DFT results

r2SCANh run on LaYCu2O4 in P-3m1, no. 164 finished: calculated lowest direct bandgap = 3.780 eV
PBEsol run on hexagonal close-packed Rh finished: DOS within ~0.2 eV of E_F = 1.614 states/eV per atom, mean magnitude of the group velocity on the Fermi surface = 4.141 10⁵ m/s, G_Hill = 120.1 GPa, Hill Young's modulus E_H = 317.2 GPa, C11 = 489.2 GPa, C12 = 185.1 GPa; vs experimental value: Rh (Fm-3m): shear modulus = 153 GPa; Rh (fcc, Fm-3m): Young's modulus = 380 GPa
LDA run on Mg2GeSiSb4 in I-4, no. 82 finished: harmonic mean of the directional hole effective masses = 0.128 m₀
SevenNet-l3i5 (machine-learned potential) run on KSr2O6I in R-3, no. 148, under biaxial strain of +0.75% in the (11-20) plane finished: E_strained − E_unstrained = 0.484 meV per atom, average of the two in-plane principal stresses (tension taken as positive) = 0.640 GPa
r²SCAN run on BaSbAs in Amm2, no. 38, under 1.5 GPa pressure (remark: doubtful) finished: DOS within ~0.2 eV of E_F = 0.268 states/eV per atom
PET-OMAD-S (machine-learned potential) run on Ga2PAs in P2_1/m, no. 11 finished: G_Hill = 36.53 GPa, Hill Young's modulus E_H = 92.36 GPa, Poisson's ratio (Hill) = 0.264, Vickers hardness H_V from an empirical formula = 5.515 GPa, polycrystalline longitudinal sound velocity = 4.912 km/s, speed of sound (shear waves, polycrystal) = 2.780 km/s
SCAN+rVV10 run on BiTeF in P6_3mc, no. 186 finished: cell volume per atom = 26.6 Å^3/atom
PBEsol run on GaAl3P3Sb in Amm2, no. 38 finished: cell volume per atom = 22.3 Å^3/atom
HISS run on WNi8 in I4/mmm, no. 139 finished: DOS within ~0.2 eV of E_F = 0.461 states/eV per atom
PET-OMat-S (machine-learned potential) run on Ti3Ag in Pm-3n, no. 223, -3% (001) biaxial strain, out-of-plane dimension fixed finished: E_strained − E_unstrained = 28.64 meV per atom, average of the two in-plane principal stresses (tension taken as positive) = -9.709 GPa
CHGNet 0.3.0 (machine-learned potential) run on ErPtBi in F-43m, no. 216, +2% (001) biaxial strain, out-of-plane dimension fixed finished: E_strained − E_unstrained = 11.53 meV per atom, average of the two in-plane principal stresses (tension taken as positive) = 3.334 GPa
PET-OMat-S (machine-learned potential) run on Ni9InSb2 in P-3m1, no. 164 finished: E_f = -0.13 eV per atom
HSE06+D3 run on HBr phase III, under 1.5 GPa pressure finished: calculated E_g = 5.99 eV
HSE06 run on Sr4TeSe3 in R-3m, no. 166 finished: calculated E_g = 2.56 eV
PBEsol run on Ga4Sn2TeS in I-4 finished: G_Hill = 24.22 GPa, Hill Young's modulus E_H = 61.91 GPa, maximum phonon frequency at Γ (simulation cell) = 242.6 cm-1, E_mix (ref. Ga2SnTe and Ga2SnS, both I-42d) = 10.52 meV per atom, Poisson's ratio (Hill) = 0.278, polycrystalline longitudinal sound velocity = 3.900 km/s
rMS-RPBEl run on Ti2Bi in I4/mmm, no. 139 finished: E_f = -0.20 eV per atom
PBEsol run on B2NP in P-4m2, no. 115, under biaxial strain of +0.8% in the (001) plane finished: E_strained − E_unstrained = 1.598 meV per atom, average of the two in-plane principal stresses (tension taken as positive) = 3.887 GPa
r2SCAN+D3(BJ) run on Ca2P2O7 in C2/m finished: lowest optical phonon frequency at Γ (imaginary shown as negative) = 89.49 cm-1, relative permittivity ε_r (electronic contribution, averaged over directions) = 2.647, mean long-wavelength refractive index = 1.627; vs experimental value: Ca2P2O7 (phase not stated): refractive index = 1.585 (at 589 nm)
optB88-vdW run on Ti2Ru3P2 in R3m, no. 160 finished: electron effective mass = 0.73 m₀
HSEsol run on BaMgC2O6 in R-3, no. 148 finished: calculated E_g = 6.27 eV
HSE06 run on Mg3Zn3S2Se4 in Cm, no. 8 finished: calculated E_g = 3.05 eV
PBEsol run on Ti2NSb in R3m, no. 160 finished: C13 = 99.72 GPa, C33 = 257.5 GPa, C44 = 97.30 GPa, ħω_p (directional average) = 4.941 eV, ħω_p,ab = 5.244 eV, ħω_p,c = 4.272 eV
r2SCAN+D4 run on Ca4N2ClI in R-3m, no. 166, +2.4% (11-20) biaxial strain, out-of-plane dimension fixed finished: E_strained − E_unstrained = 10.17 meV per atom, average of the two in-plane principal stresses (tension taken as positive) = 3.101 GPa
vdW-DF2 run on HfAu2Al in P6_3/mmc, no. 194 finished: DOS within ~0.2 eV of E_F = 0.603 states/eV per atom
PBEsol+DMFT run on LiNbO3-type ZnTiO3 finished: largest persistent d-electron local moment in the paramagnet = 0.034 μB, maximum short-time (τ = 0) d-shell moment = 1.167 μB
r²SCAN run on Ba4Cd2Sb3P in Cm, no. 8, in the unit cell of Ba4Zn2Sb3P finished: mean nearest-neighbor separation = 2.986 Å, mean distance d_avg of the 4 nearest atoms from the Cd site = 2.829 Å
PBEsol run on Mg2Hg4S3Se3 in P2/m, no. 10 finished: cell volume per atom = 21.0 Å^3/atom
rVV10 run on Sr2SnI6 in C2/m, no. 12 finished: lowest optical phonon frequency at Γ (imaginary shown as negative) = 18.29 cm-1
r²SCAN run on YRuGa in P-6m2, no. 187 finished: unit-cell edge length a = 4.330 Å, unit cell dimension c = 3.602 Å, mass per unit volume = 7.374 g/cm^3, mean nearest-neighbor separation = 2.694 Å
PBEsol run on Gd3AlC in Pm-3m finished: magnetic moment per atom = 4.25 μB/atom
LDA run on ZrTiZn in P4/nmm, no. 129 (remark: doubtful: it includes the strain energy of another functional's geometry) finished: E_f = -0.14 eV per atom
HSE06 run on KNaRbIrH6 in F-43m, no. 216 finished: E_f = -0.37 eV per atom